Simulation summary

Crystal  Symmetry  Theory  Remark  Result
SrGaAlTe4  P4/nbm  r2SCAN + SOC  The undoped crystal's own electrons and holes change the coefficient by 10 μV/K or more up to 10¹⁸ per cm³ at 900 K, and the second set's often at heavier doping and lower temperature too. Those values hang on the gap, and on giving electrons and holes the same relaxation time. r2SCAN usually makes a gap too narrow. HSE06 gives these bands a gap of 1.33 eV  undoped carriers of each sign (600 K) 1.6e+15 per cm³; undoped carriers of each sign (900 K) 9e+16 per cm³
rhombohedral bismuth  -  r2SCAN + SOC  The undoped crystal's own electrons and holes change the coefficient by 10 μV/K or more up to 10¹⁹ per cm³ at 300 K, up to 10²⁰ at 600 K and up to 10²⁰ at 900 K, and the second set's often at heavier doping and lower temperature too. Those values, of which some even have their sign reversed, hang on the overlap, and on giving electrons and holes the same relaxation time. r2SCAN can close a real gap. HSE06 gives these bands no gap  undoped carriers of each sign (300 K) 5.5e+18 per cm³; undoped carriers of each sign (600 K) 2.2e+19 per cm³; undoped carriers of each sign (900 K) 6e+19 per cm³
Bi2OSe2  P4/nmm  r2SCAN + SOC  The undoped crystal's own electrons and holes change the coefficient by 10 μV/K or more up to 10¹⁹ per cm³ at 600 K and up to 10²⁰ at 900 K, and the second set's often at heavier doping and lower temperature too. Those values, of which some even have their sign reversed, hang on the gap, and on giving electrons and holes the same relaxation time. r2SCAN usually makes a gap too narrow. HSE06 gives these bands a gap of 0.48 eV  undoped carriers of each sign (300 K) 1.6e+16 per cm³; undoped carriers of each sign (600 K) 1.6e+18 per cm³; undoped carriers of each sign (900 K) 9.7e+18 per cm³
BeZnGe2As4  I-42m, tetragonal  HSE06 + SOC  -  undoped carriers of each sign (300 K) 2.6e+15 per cm³; undoped carriers of each sign (600 K) 3.4e+17 per cm³; undoped carriers of each sign (900 K) 2.5e+18 per cm³
wurtzite indium phosphide  P63mc, hexagonal  r2SCAN + SOC  -  undoped carriers of each sign (600 K) 1.9e+14 per cm³; undoped carriers of each sign (900 K) 1.6e+16 per cm³
Cu2BeGeTe4  I-4  r2SCAN + SOC  The undoped crystal's own electrons and holes change the coefficient by 10 μV/K or more up to 10¹⁹ per cm³ at 300 K, up to 10²⁰ at 600 K and up to 10²⁰ at 900 K, and the second set's often at heavier doping and lower temperature too. Those values, of which some even have their sign reversed, hang on the gap, and on giving electrons and holes the same relaxation time. r2SCAN usually makes a gap too narrow. HSE06 gives these bands a gap of 0.52 eV  undoped carriers of each sign (300 K) 3.2e+18 per cm³; undoped carriers of each sign (600 K) 1.5e+19 per cm³; undoped carriers of each sign (900 K) 3.9e+19 per cm³
LiInRh4O8  F-43m  r2SCAN + SOC  The undoped crystal's own electrons and holes change the coefficient by 10 μV/K or more up to 10¹⁸ per cm³ at 600 K and up to 10²⁰ at 900 K, and the second set's often at heavier doping and lower temperature too. Those values, of which some even have their sign reversed, hang on the gap, and on giving electrons and holes the same relaxation time. r2SCAN usually makes a gap too narrow. HSE06 gives these bands a gap of 2.36 eV  undoped carriers of each sign (600 K) 5.6e+16 per cm³; undoped carriers of each sign (900 K) 2.3e+18 per cm³
TiP-type hafnium phosphide  P63/mmc, hexagonal  r2SCAN + SOC  The undoped crystal's own electrons and holes change the coefficient by 10 μV/K or more up to 10²¹ per cm³ at 300 K, up to 10²¹ at 600 K and up to 10²¹ at 900 K, and the second set's often at heavier doping and lower temperature too. Those values, of which some even have their sign reversed, hang on the overlap, and on giving electrons and holes the same relaxation time. r2SCAN can close a real gap  undoped carriers of each sign (300 K) 1.1e+21 per cm³; undoped carriers of each sign (600 K) 1.2e+21 per cm³; undoped carriers of each sign (900 K) 1.3e+21 per cm³
BaCa2Ti2H14  I4/mmm, tetragonal  r2SCAN + SOC  -  undoped carriers of each sign (900 K) 4.2e+15 per cm³
SrCuScTe2S  Cmcm, orthorhombic  r2SCAN + SOC  The undoped crystal's own electrons and holes change the coefficient by 10 μV/K or more up to 10¹⁸ per cm³ at 600 K and up to 10¹⁹ at 900 K, and the second set's often at heavier doping and lower temperature too. Those values hang on the gap, and on giving electrons and holes the same relaxation time. r2SCAN usually makes a gap too narrow. HSE06 gives these bands a gap of 0.90 eV  undoped carriers of each sign (300 K) 1.2e+15 per cm³; undoped carriers of each sign (600 K) 3.5e+17 per cm³; undoped carriers of each sign (900 K) 3.4e+18 per cm³
stannite-type copper magnesium tin selenide  -  r2SCAN + SOC  The undoped crystal's own electrons and holes change the coefficient by 10 μV/K or more up to 10¹⁸ per cm³ at 300 K, up to 10¹⁹ at 600 K and up to 10²⁰ at 900 K, and the second set's often at heavier doping and lower temperature too. Those values, of which some even have their sign reversed, hang on the gap, and on giving electrons and holes the same relaxation time. r2SCAN usually makes a gap too narrow. HSE06 gives these bands a gap of 0.91 eV  undoped carriers of each sign (300 K) 9e+16 per cm³; undoped carriers of each sign (600 K) 2.1e+18 per cm³; undoped carriers of each sign (900 K) 9.4e+18 per cm³
AgCuIn2Sn2S8  Imm2  HSE06 + SOC  -  undoped carriers of each sign (900 K) 2.5e+16 per cm³
PrCuPb  P63/mmc, hexagonal  r2SCAN + SOC  The undoped crystal's own electrons and holes change the coefficient by 10 μV/K or more up to 10²¹ per cm³ at 300 K, up to 10²¹ at 600 K and up to 10²¹ at 900 K, and the second set's often at heavier doping and lower temperature too. Those values, of which some even have their sign reversed, hang on the overlap, and on giving electrons and holes the same relaxation time. r2SCAN can close a real gap. In the DFT code and without spin-orbit coupling, HSE06 gives these bands no gap  undoped carriers of each sign (300 K) 8.2e+20 per cm³; undoped carriers of each sign (600 K) 8.8e+20 per cm³; undoped carriers of each sign (900 K) 1e+21 per cm³
K2S3  Cmc21  r2SCAN + SOC  -  undoped carriers of each sign (900 K) 1.9e+16 per cm³
Sn3S4  C2/m  HSE06 + SOC  -  undoped carriers of each sign (600 K) 1.9e+16 per cm³; undoped carriers of each sign (900 K) 4.9e+17 per cm³
BaCaZnTe3  Cmcm, orthorhombic  r2SCAN + SOC  -  undoped carriers of each sign (900 K) 6.4e+15 per cm³